WCo2Ni intermetallic [I-4m2, #119]
functional: LDA
computed VBM–CBM gap: 0.00 eV

Ba8Te2SeSI4 [Immm, #71]
functional: PBEsol
computed VBM–CBM gap: 0.00 eV

Co2Pt2Cu intermetallic [Imm2, #44], (010) surface, 3.6-Å-thick slab
functional: HISS
computed VBM–CBM gap: 0.00 eV

PrTiGe (praseodymium titanium germanide) [P4/nmm, #129], (100) surface, 4.0-Å-thick slab
functional: PBEsol+DMFT
remark: 4f levels left out
computed VBM–CBM gap: 0.00 eV

Sc5Cu4Al intermetallic, (101) surface slab, parent-cubic {510} orientation, thickness of about 13 Å, with replacement of the outermost copper by silver
functional: HSE06
computed VBM–CBM gap: 0.00 eV

ullmannite-type IrSbSe [P213]
functional: evGW0@PBEsol
computed VBM–CBM gap: 1.46 eV

ZnInGa intermetallic, (001) surface slab, ~12 Å thick, indexed on the ordered crystal's axes, outermost Ga replaced by Cd
functional: HSE03
computed VBM–CBM gap: 0.00 eV

TiSbSe4 [C2/m, #12], isolated sheet, 2-layer
functional: r2SCAN-L
computed VBM–CBM gap: 0.00 eV

Ba3Ga2Ge2 [Immm], (010) surface, 10.0 Å film
functional: HSEsol
computed VBM–CBM gap: 0.00 eV

Al4GaPAs4 (010) surface [Cm, #8], 4.0-Å-thick slab
functional: HSE06
computed VBM–CBM gap: 2.70 eV

FeRhNi2 intermetallic [I4/mmm, #139], (100) surface, 7.1-Å-thick slab
functional: HSE12s
computed VBM–CBM gap: 0.00 eV

TaNbSi [Fmmm], (110) surface, 6.6 Å film
functional: HSE06
computed VBM–CBM gap: 0.00 eV